First-principles data

P1 Rb1 Zn1 in P6̄m2, (112̄0) facet, 6.1 Å slab by r2SCAN => calculated VBM–CBM gap 1.44 eV
L12 TiRh₃, (111) facet, 13.2 Å slab by HSE06 => calculated VBM–CBM gap 0.00 eV [experiment: bulk TiRh3 (Pm-3m): band gap = 0 eV (a metal, no gap)]
Ag1 Cs1 S3 Te1 in P2₁/c, (001) facet, 8.2 Å slab by HSE06 => calculated VBM–CBM gap 3.14 eV [experiment: bulk Ag1 Cs1 S3 Te1 (β-KAgTeS3 type): band gap = 2.4 eV]
Pb1 Sr4 Te5 in I4/mmm by HSE06 => calculated VBM–CBM gap 1.93 eV
O4 Sn3 Zn1 in Amm2 by HISS => calculated VBM–CBM gap 1.59 eV
Co3 Ru2, film, in (100) orientation,, approx. thickness: 11 Å, orientation: {211} (parent cubic basis), substitution: Ag for outermost Ru by PBEsol (remark: doubtful) => calculated VBM–CBM gap 0.00 eV
Hf3 N4 Nb1 in R3̄m, (112̄0) facet, 6.3 Å slab by PBEsol => calculated VBM–CBM gap 0.00 eV
As2 F12 Mn1 in P1̄, isolated sheet, 1L nanosheet by PBEsol+DMFT => calculated VBM–CBM gap 4.91 eV
platinum, film, in (111) orientation,, approximately 9 Å thick by HSE06 => calculated VBM–CBM gap 0.00 eV
N2 O1 Zr2 in C2/m, (010) facet, 4.3 Å slab by r2SCAN => calculated VBM–CBM gap 2.70 eV
Ru1 Sn8 in P6̄2m by HSE06 => calculated VBM–CBM gap 0.00 eV
Au1 Cs1 Te3 U1 in Cmcm, (110) facet, 4.2 Å slab by PBEsol => calculated VBM–CBM gap 0.27 eV
Ba2PtGa in R3m, (11-20) surface, 9.0 Å film by HSE06 => calculated VBM–CBM gap 0.00 eV
LaPt3Al2 in Cmcm by r2SCAN+SOC => calculated VBM–CBM gap 0.00 eV
C4 Ta1 V5 in C2/m, (100) facet, 18.4 Å slab by HSE06 => calculated VBM–CBM gap 0.00 eV
lutetium polonide in Fm3̄m, (110) facet, 10.9 Å slab by r2SCAN => calculated VBM–CBM gap 0.00 eV